DFT results

* elpasolite Cs₂NaLaF₆ [Fm-3m]: r2SCAN electron effective mass mn* (density of states) 19 m0, conduction band effective density of states Nc at 300 K 2.1e+21 cm^-3, gap to the next-higher conduction band 0.00 eV, hole effective mass 21 m0, effective hole mass for density of states calculations 42 m0, VB effective density of states at 300 K 6.8e+21 cm^-3
* Ca₂Zn₄InGa₃ [P-4m2]: r2SCAN real permittivity ε′ at 633 nm 0.35, absorptive part ε2 of the complex permittivity for 633 nm light 21
* Zr₂TiRh₂In₃ [Amm2]: r2SCAN lightness in the CIE L*a*b* color space 79, a* value 1, CIE 1976 b* coordinate 3, C*ab 3
* digallium pentatelluride [Cmc2₁]: r2SCAN+rVV10 electron effective mass along the a axis 0.16 m0, electron effective mass along the b axis 1.1 m0, conduction-band effective mass along c 1.3 m0
* Ba₃Lu₂O₅S [P4/mmm]: r2SCAN effective mass of electrons 0.54 m0
* K2GeI2Cl2 [I4/mmm]: r2SCAN+rVV10 formation enthalpy -1.41 eV atom⁻¹
* SnV(PO4)2 [P21/m]: r2SCAN+U highest spin moment in any atom-centred sphere 2.23 μ_B
* Nb3WTe7Se [R3m]: r2SCAN+rVV10 mean atomic volume 26.4 Å3/atom